{"compound": "Cu2O", "space_group": "Cmcm", "method": "HSE06", "computed minimum direct band gap [eV]": 2.505, "measured": "Cu2O (Pn-3m): band gap 2.17 eV (300 K, direct)"}
{"compound": "ordered MoSe0.5Te1.5", "space_group": "P2/m", "method": "HSE12", "computed minimum direct band gap [eV]": 1.479}
{"compound": "Ba2TiSe4", "space_group": "I4/mmm", "system": "(100) surface, 7.4 Å film", "method": "r2SCAN+SOC", "remark": "doubtful: the gap is so narrow that the bands may be crossed or inverted", "computed minimum direct band gap [eV]": 0.413}
{"compound": "KNaTl2O2", "space_group": "Cm", "system": "(010) surface, 5.3 Å film", "method": "HISS", "computed minimum direct band gap [eV]": 1.634}